DFT results

1. MgP₄ in P2₁/c: r2SCAN meta-GGA r2SCAN phonon thermal conductivity in the a direction at 300 K from Boltzmann transport theory 6.73 W/(m K), lattice thermal conductivity along the b axis at 300 K (BTE, r2SCAN) 7.76 W/(m K), κL,c(300 K) from DFT (r2SCAN) + phonon BTE 8.83 W/(m K), phonon mean free path at which the normalized cumulative κL reaches 0.5 (BTE with r2SCAN, T = 300 K) 48.1 nm, isotropic average of the lattice thermal conductivity tensor at 300 K without isotopic disorder (phonon Boltzmann equation, r2SCAN meta-GGA) 7.73 W/(m K), four-phonon contribution to the total scattering rate of heat-carrying phonons at 300 K (BTE, r2SCAN) 10.0 %